Computed values

hybrid DFT (HSE06) gives B adatom on a freestanding 2H-WSe2 monolayer (remark: the same atoms are lower as another defect; such sites, shapes and spins missed their lab check) a height of the B atom above the outermost atomic plane (q = 0) of 0.06 Å, a Bader net charge on boron in charge state 0 of 0.52 e, a distance from B to the nearest Se atom, charge state q = -1 of 1.99 Å, a height of the B atom above the outermost atomic plane (q = -1) of 0.05 Å and a Bader net charge on boron in charge state -1 of 0.59 e. hybrid DFT (HSE06) predicts that Al on Hf's site next to interstitial F in monoclinic HfO2 (P21/c) (charge -1, spin 1/2, about C1 symmetry, nucleus: Hf with 8 O at 2.04 to 2.33 Å, 2.22 Å from the atom with the most spin) (remark: this charge is never the stable one; the isotropic part lacks core polarization) has an A_iso(¹⁷⁷Hf) of -21.9 MHz and a dipolar ¹⁷⁷Hf hyperfine coupling constant T (A∥ = a_iso + 2T) of -0.56 MHz. RPBE on r2SCAN+rVV10 geometries predicts that a shorted capacitor of wurtzite Al0.67Sc0.33N (0001) between Pt(111) electrodes (8 cation planes thick, ordered alloy with zigzag chains of the rarer cation, fcc Pt strained to fit the film, abrupt single-domain model, with 2/3 N added for each outermost cation at its top interface, polarized away from the top interface) (remark: the same calculation in HSE06 missed its lab check; an electrode reconstructed) has a Schottky barrier for electrons ΦBn (P away from the contact) of 2.09 eV, an n-type SBH (polarization into the interface) of 1.90 eV, a Φp (P pointing away from the interface) of 0.84 eV and a depth of the valence-band maximum below the electrode Fermi level (P toward the interface) of 1.02 eV. B2GP-PLYP-D3(BJ)//ωB97X-D3(BJ) predicts that dissociative ionization of gaseous In(SH)2 to In(SH)⁺ + SH + 2e⁻ by electron impact (remark: not checked against measurements) has a 0 K thermochemical threshold energy of 9.84 eV. ωB97M-V without VV10//ωB97X-D3(BJ) gives gaseous Ni(PF3)4 (name: tetrakis(trifluorophosphine)nickel) a dipole moment μ of 0.01 D. PBEsol on HSE06 geometries predicts that the point defect V_Ga in GaP (charge -2, spin 1/2, about C3v symmetry, nucleus: P with 3 Ga at 2.32 to 2.34 Å, 3.64 Å from the atom with the most spin, mean of 3 alike) (remark: the isotropic part lacks core polarization; in a test radical the isotropic part was over 25% off the all-electron value) has a ³¹P Fermi contact hyperfine constant of 62.8 MHz and an anisotropic part of the ³¹P hyperfine tensor, (A∥ − a_iso)/2 of 13.4 MHz. a collision-limit estimate on ωB97M(2)//PBE0-D3(BJ) predicts that the gas-phase reaction SnCl3(acac) → SnCl3 + acac (acac: acetylacetonato) (remark: not checked against measurements) has a common logarithm of an upper bound on the high-pressure-limit rate constant in s⁻¹ at 200 °C of -14.2, a common logarithm of an upper bound on the high-pressure-limit rate constant in s⁻¹ at 300 °C of -8.2 and a common logarithm of an upper bound on the high-pressure-limit rate constant in s⁻¹ at 400 °C of -4.0. rev-vdW-DF2 gives CH3NC(CH2)NCH3 adsorbed on Si-terminated IrSi(011) (axes b < a < c) a total net Bader charge summed over the adsorbate atoms of -1.11 e, a ΔWF on adsorption, 1.57 nm² per adsorbate of -0.53 eV and a highest-frequency harmonic mode of the adsorbate of 3059 1/cm. HSE06 ΔSCF on r2SCAN+rVV10 geometries gives a C atom (bonded to 2 C and O) of intact adsorbed acetylacetone (enol) on bare Ge(100), with buckled dimers (p(2×2)) (coverage 0.78 per nm²) (remark: not checked against measurements; less sure, as electrons probably drifted into a level that the hole pulls down) a C 1s core-electron binding energy shift (ΔCEBE) relative to C attached to O and 2 C in gas-phase 2,4-pentanedione, with bond lengths to heavy atoms of 1.25, 1.43 and 1.50 Å of -2.71 eV. DFT (r2SCAN) gives an O atom (bonded to 1 Ga and 3 Zn; 3.86 Å from the defect) at interstitial H (charge -1; as H on metal; nearest metals Zn at 1.8 Å, In at 1.9 Å, Zn at 2.7 Å, Ga at 2.7 Å and In at 2.8 Å) in reduced-density amorphous InGaZnO4 (ρ = 5.24 g cm⁻³) (remark: such values missed their lab check; a learned potential made the glass; usually not the lowest form at this charge; includes a lasting rearrangement of the glass) a ¹⁷O quadrupolar coupling constant C_Q of -2.96 MHz and a quadrupole asymmetry parameter η of 0.68. a collision-limit estimate on PBE0-D3(BJ) gives the gas-phase reaction Fe(iPr-amd)3 → Fe(iPr-amd)2 + iPr-amd (iPr-amd: N,N'-diisopropylacetamidinato) (remark: not checked against measurements; a ground state's spin is unsure) a common logarithm of an upper bound on the high-pressure-limit rate constant in s⁻¹ at 200 °C of 3.9, a common logarithm of an upper bound on the high-pressure-limit rate constant in s⁻¹ at 300 °C of 7.1 and a common logarithm of an upper bound on the high-pressure-limit rate constant in s⁻¹ at 400 °C of 9.4. DFT (r2SCAN) predicts that the point defect Al_i in Al2Lu (Fd-3m) (remark: a host atom left its site as it relaxed) has an Ω_rel (supercell size: 192 sites) of 26.9 Å^3 and a shortest defect–Al distance of 2.44 Å. ωB97M-V//r2SCAN+rVV10 gives the reaction O-H* + Hf(OtBu)4 → O-Hf(OtBu)3* + tBuOH (Hf(OtBu)4 = tetrakis(tert-butoxo)hafnium) at a full inhibitor layer of acetic acid (bound by AcOH + OH* → C2H3O2* + H2O; 3.4 per nm²), less one molecule per cell, on OH-terminated amorphous SiO2 (4.1 OH nm⁻²) (1.45 nm² periodic slab model) (remark: not checked against measurements; an unconfirmed saddle; one patch of a glass that a learned potential made; the slab has a lower form) an energy of the transition state with respect to the separated reactants of -0.96 eV and a reaction barrier from the adsorbed state of 0.26 eV. ωB97M-V//ωB97X-D3(BJ) gives dissociative ionization of gaseous CF3COF to CF3⁺ + FCO + 2e⁻ by electron impact (parent molecule: trifluoroacetyl fluoride) a 0 K thermochemical threshold energy of 12.82 eV. PBEsol ΔSCF on r2SCAN+rVV10 geometries predicts that an Al atom (in C4H10AlO; bonded to O and C, and to 3 O of the surface) of reacted AlMe2(OiPr) (split into C4H10AlO (on Al and O) and CH3 (on Al)) on clean α-Al2O3(0001) surface (surface coverage 0.73 nm⁻²) (remark: its lab check passed, but had no case like this; other products may be lower) has an Al 2p3/2 binding energy shift relative to the substrate peak of 1.28 eV. r2SCAN-D4//ωB97X-D3(BJ) gives gaseous RuCl2(NH2) (name: amidodichlororuthenium) (remark: not checked against measurements) a vertical ionization energy of 8.32 eV, an adiabatic ionization potential of 8.24 eV, a vertical first electron affinity of 1.68 eV, an AEA of 2.35 eV and a negative-ion vertical detachment energy of 2.55 eV. DD-r2SCAN gives the point defect Ir_i in GaN (N↑ − N↓ equivalent to 0 μB at q = +3 and 1 μB at q = +2, higher-lying local minimum at q = +2) (remark: one charge is never the lowest (negative U)) a (3+/2+) thermodynamic transition level above the valence band edge of 1.82 eV and a (3+/2+) thermodynamic transition level below the conduction band edge of 1.87 eV. DFT (r2SCAN) predicts that Cu vacancy at an intrinsic stacking fault on the (111) plane of Cu (Fm-3m) (remark: not checked against measurements) has a ΔE_seg (site adjacent to the fault plane, nearest position, negative = segregation favored) of -0.010 eV. hybrid DFT (HSE06) gives Fe on Ga's site in GaAl7N8 (Cm) (an ordered alloy) (remark: less sure for a partly filled d or f shell; the host's gap may be too narrow; this method missed its lab check) a (+/0) thermodynamic transition level above the valence band edge of 0.35 eV, a (+/0) thermodynamic transition level below the conduction band edge of 4.88 eV, a (0/-) thermodynamic transition level above the valence band edge of 3.29 eV and a (0/-) thermodynamic transition level below the conduction band edge of 1.94 eV. harmonic transition-state theory on rev-vdW-DF2 gives SiF2(ads) → SiF(ads) + F(ads) on the W(110) surface (remark: this method missed its lab check on barriers) a log10 of the forward rate constant in s⁻¹ at 200 °C of 10.7, a log10 of the forward rate constant in s⁻¹ at 300 °C of 11.0, a log10 of the forward rate constant in s⁻¹ at 400 °C of 11.2, a log10 of the site-normalized backward rate constant in s⁻¹ at unit coverages, 300 °C of 7.4 and a log10 of the reactive sticking coefficient at 300 °C of 0.0. ωB97X-D3(BJ) predicts that gaseous Si(nPr)Cl (name: chloro(propyl)silicon) has a zero-point energy EZP of 2.601 eV. scalar-relativistic MP2 predicts that an isolated pair of neutral Si and W atoms (lowest electronic state found, relative to the separate atoms) (remark: not checked against measurements; lacks spin-orbit coupling, which matters here) has a potential energy of interaction with the atoms 0.9 Å apart of 185.4 eV, a potential energy of interaction with the atoms 1 Å apart of 117.4 eV, a potential energy of interaction with the atoms 1.1 Å apart of 74.32 eV, a potential energy of interaction with the atoms 1.3 Å apart of 29.74 eV, a potential energy of interaction with the atoms 1.4 Å apart of 18.17 eV and a potential energy of interaction with the atoms 1.5 Å apart of 10.62 eV. DFT (r2SCAN) gives an O atom (bonded to 1 In, 2 Ga and 1 Zn; 3.36 Å from the defect) at interstitial H (charge -1; as a hydroxyl; nearest metals Zn at 2.5 Å, In at 2.7 Å, Ga at 2.7 Å, Ga at 2.9 Å and Ga at 3.0 Å) in amorphous In-Ga-Zn-O (In:Ga:Zn = 2:1:2) (remark: not checked against measurements; a learned potential made the glass; it may ionize in a larger cell; metals trap two of the electrons, and in HSE06 such forms are almost never as stable as charge +1; includes a lasting rearrangement of the glass; without the cell's charged background, about 0.2 eV higher per unit of positive charge; with the core hole its sign may differ) a ΔEB(O 1s, initial state) with respect to the pristine-film O average of 0.28 eV and a change in the atom's initial-state O 1s binding energy on introducing the defect of -0.61 eV. scalar-relativistic r2SCAN gives an isolated system of one neutral magnesium atom and one neutral tungsten atom (positive sign corresponds to δ+ on W, lowest electronic state obtained) a dipole moment at R = 2 Å of 0.33 D, a dipole moment at R = 2.2 Å of 0.29 D, a dipole moment at R = 2.4 Å of 0.17 D and a dipole moment at R = 2.6 Å of 0.02 D.